First-principles data

monoclinic Cs2Ga2BiAsO [Cm, no. 8]; HSE06 hybrid DFT; mixing energy relative to Cs2Ga2As2O and Cs2Ga2Bi2O in the C2/m structure 26.95 meV per atom